Computed values

According to DFT (LDA), SrMg2P2 (No. 164) (+2.4% uniaxial strain along [0001]) has a volume of 22.6 Å³ per atom.